DFT results

crystal & symmetry & functional & Sr2CdSb2–Sr2CdBi2 mixing energy (Cmc21 endmembers as reference) [meV atom⁻¹] \\
\hline
Sr4Cd2BiSb3 & Cm & HSE06 & 1.268 \\